According to rVV10, a Sb atom occupying a S lattice site (site 4 of 6) in SnHfS3Se (space group P3m1) (1 in 18) (remark: doubtful: the moment doesn't fit the electron count, so bands are partly filled on this k-mesh) has a net spin moment of the cell of 0.750 μB and a largest spin moment on one atom of 0.169 μB.